First-principles data

nickel disilicide (NiSi$_{2}$) in Fm$\bar{3}$m, solute Sb atoms, rich limits from the elemental reference phases or the onset of spontaneous vacancy formation, neglecting secondary compound phases
functional: PBEsol on r2SCAN geometries
remark: the same calculation in r2SCAN missed its lab check; this route is in doubt
Ni-rich equilibrium activation enthalpy of diffusion via V_Si, with its most stable site as the zero of energy: 0.74 eV
equilibrium activation energy Q for diffusion via Si vacancies in the Si-rich limit, measured from its lowest-energy site: 1.41 eV

molybdenum disilicide (MoSi$_{2}$) in I4/mmm, solute Ga atoms, rich limits from the elemental reference phases or the onset of spontaneous vacancy formation, neglecting secondary compound phases
functional: PBEsol on r2SCAN geometries
remark: the same calculation in r2SCAN missed its lab check; may not be converged with the cell's size; this route is in doubt
Mo-rich equilibrium activation enthalpy of diffusion via V_Si, with its most stable site as the zero of energy: 2.44 eV
equilibrium activation energy Q for diffusion via Si vacancies in the Si-rich limit, measured from its lowest-energy site: 3.34 eV

ruthenium monosilicide (RuSi) in Pm$\bar{3}$m, solute La atoms, rich limits from the elemental reference phases or the onset of spontaneous vacancy formation, neglecting secondary compound phases
functional: PBEsol on r2SCAN geometries
remark: the same calculation in r2SCAN missed its lab check
Ru-rich equilibrium activation enthalpy of diffusion via V_Si, with its most stable site as the zero of energy: 1.58 eV
equilibrium activation energy Q for diffusion via Si vacancies in the Si-rich limit, measured from its lowest-energy site: 2.50 eV

titanium monosilicide (TiSi) in Pnma, solute K atoms, rich limits from the elemental reference phases or the onset of spontaneous vacancy formation, neglecting secondary compound phases
functional: PBEsol on r2SCAN geometries
remark: the same calculation in r2SCAN missed its lab check; this route is in doubt
Ti-rich equilibrium activation enthalpy of diffusion via V_Si, with its most stable site as the zero of energy: 2.05 eV
equilibrium activation energy Q for diffusion via Si vacancies in the Si-rich limit, measured from its lowest-energy site: 6.28 eV

RhSi in Pnma, dissolved Cu, rich limits set by the pure elements or spontaneous vacancies, ignoring other compounds
functional: r²SCAN
remark: this method missed its lab check
Rh-rich equilibrium activation enthalpy of diffusion via V_Si, with its most stable site as the zero of energy: 1.70 eV
equilibrium activation energy Q for diffusion via Si vacancies in the Si-rich limit, measured from its lowest-energy site: 5.93 eV

tungsten disilicide (WSi$_{2}$) in I4/mmm, solute Ga atoms, rich limits from the elemental reference phases or the onset of spontaneous vacancy formation, neglecting secondary compound phases
functional: PBEsol on r2SCAN geometries
remark: the same calculation in r2SCAN missed its lab check; may not be converged with the cell's size; this route is in doubt
W-rich equilibrium activation enthalpy of diffusion via V_Si, with its most stable site as the zero of energy: 2.46 eV
equilibrium activation energy Q for diffusion via Si vacancies in the Si-rich limit, measured from its lowest-energy site: 3.13 eV

iridium monosilicide (IrSi) in Pnma, solute Ag atoms, rich limits from the elemental reference phases or the onset of spontaneous vacancy formation, neglecting secondary compound phases
functional: r²SCAN
remark: this method missed its lab check
Ir-rich equilibrium activation enthalpy of diffusion via V_Si, with its most stable site as the zero of energy: 3.21 eV
equilibrium activation energy Q for diffusion via Si vacancies in the Si-rich limit, measured from its lowest-energy site: 7.60 eV